First-principles data

When Al2Ga2NPAs2 (C2, no. 5) is calculated with GFN1-xTB (tight binding), the Voigt–Reuss–Hill shear modulus is 35.42 GPa, the modulus of elasticity (Hill average) is 90.95 GPa, the mixing enthalpy with respect to I-42m Ga4NPAs2 and I-42m Al4NPAs2 is -46.65 meV per atom, the ν_VRH is 0.284, the calculated Vickers hardness (empirical relation) is 5.349 GPa and the speed of sound (longitudinal, polycrystalline) is 5.316 km s⁻¹.
We ran SevenNet-l3i5 (machine-learned potential) on Ru6Al5P (Immm) and found that its Voigt–Reuss–Hill shear modulus is 60.76 GPa, its modulus of elasticity (Hill average) is 166.8 GPa, its ν_VRH is 0.372, its speed of sound (longitudinal, polycrystalline) is 6.109 km s⁻¹, its vt (polycrystal) is 2.756 km s⁻¹ and its θD from elastic constants is 390.0 K.
We ran SevenNet-l3i5 (machine-learned potential) on BaSc2Ni9 (R-3m, no. 166) and found that its Voigt–Reuss–Hill shear modulus is 42.50 GPa, its modulus of elasticity (Hill average) is 114.5 GPa, its elastic constant C11 is 170.1 GPa, its elastic constant C12 is 100.3 GPa, its elastic constant C13 is 95.57 GPa and its elastic constant C33 is 208.3 GPa.
We ran PET-OMAD-S (machine-learned potential) on W3MoC4 (P-6m2, no. 187) and found that its Voigt–Reuss–Hill shear modulus is 244.4 GPa, its modulus of elasticity (Hill average) is 596.8 GPa, its elastic constant C11 is 626.4 GPa, its elastic constant C12 is 185.9 GPa, its elastic constant C13 is 197.0 GPa and its elastic constant C33 is 821.1 GPa.
When Sn2GeTe4 (C2/m, no. 12) is calculated with PET-OMAD-S (machine-learned potential), the Voigt–Reuss–Hill shear modulus is 22.04 GPa, the modulus of elasticity (Hill average) is 56.04 GPa, the ν_VRH is 0.271, the speed of sound (longitudinal, polycrystalline) is 3.276 km s⁻¹, the vt (polycrystal) is 1.835 km s⁻¹ and the θD from elastic constants is 196.3 K.
We ran rigid-ion Morse (force field) on BaMgO2 (Pnma) and found that its Voigt–Reuss–Hill shear modulus is 36.68 GPa, its modulus of elasticity (Hill average) is 95.41 GPa, its ν_VRH is 0.300, its speed of sound (longitudinal, polycrystalline) is 5.024 km s⁻¹, its vt (polycrystal) is 2.683 km s⁻¹ and its θD from elastic constants is 355.8 K.
We ran MACE-MPA-0 (machine-learned potential) on MgSc3Pd2 (P4/mmm, no. 123) and found that its Voigt–Reuss–Hill shear modulus is 26.14 GPa, its modulus of elasticity (Hill average) is 69.17 GPa, its elastic constant C11 is 105.2 GPa, its elastic constant C12 is 67.17 GPa, its elastic constant C13 is 53.01 GPa and its elastic constant C33 is 64.05 GPa.
We ran r2SCAN meta-GGA on stannite AZTS and found that its Voigt–Reuss–Hill shear modulus is 16.09 GPa, its modulus of elasticity (Hill average) is 44.44 GPa, its elastic constant C11 is 72.28 GPa, its elastic constant C12 is 55.56 GPa, its elastic constant C13 is 54.56 GPa and its elastic constant C33 is 87.77 GPa.
We ran SevenNet-0 (machine-learned potential) on La2CuNiRu2Ge4 (C222) and found that its Voigt–Reuss–Hill shear modulus is 25.75 GPa, its modulus of elasticity (Hill average) is 71.47 GPa, its ω_max(Γ) of the simulation cell is 221.5 1/cm, its mixing enthalpy with respect to I-4m2 LaNiRuGe2 and I-4m2 LaCuRuGe2 is -4.403 meV per atom, its ν_VRH is 0.388 and its speed of sound (longitudinal, polycrystalline) is 4.202 km s⁻¹.
When HgZnSe2 (I-42d, no. 122) is calculated with MACE-MPA-0 (machine-learned potential), the Voigt–Reuss–Hill shear modulus is 17.34 GPa, the modulus of elasticity (Hill average) is 46.27 GPa, the elastic constant C11 is 60.45 GPa, the elastic constant C12 is 40.84 GPa, the elastic constant C13 is 40.46 GPa and the elastic constant C33 is 55.69 GPa.
We ran PET-MAD-S 1.6 (machine-learned potential) on Sc8Ag3AuHg2Al2 (Cm, no. 8) and found that its Voigt–Reuss–Hill shear modulus is 38.17 GPa, its modulus of elasticity (Hill average) is 99.17 GPa, its ω_max(Γ) of the simulation cell is 280.7 1/cm, its mixing enthalpy with respect to R-3m Sc4Ag2HgAl and R-3m Sc4Au2HgAl is -0.955 meV per atom, its ν_VRH is 0.299 and its speed of sound (longitudinal, polycrystalline) is 4.411 km s⁻¹.
We ran EAM (force field) on TiCu2Al4 (R3m, no. 160) and found that its Voigt–Reuss–Hill shear modulus is 28.05 GPa, its modulus of elasticity (Hill average) is 75.30 GPa, its elastic constant C11 is 140.6 GPa, its elastic constant C12 is 70.82 GPa, its elastic constant C13 is 52.98 GPa and its elastic constant C33 is 99.22 GPa.